Task: estimate the r2SCAN result for BaSrMg5Ag5 (#47).
Answer: mean bond length at the Ba site for 18-fold coordination 3.681 Å